DFT results

Compound	Functional	Remark	Thermodynamic threshold energy at 0 K [eV]
Mn(CO)3⁻ formation by electron attachment to gas-phase MnH(CO)3 with loss of a neutral hydrogen atom	r2SCAN-D4//ωB97X-D3(BJ)	not checked against measurements; a ground state's spin is unsure	0.79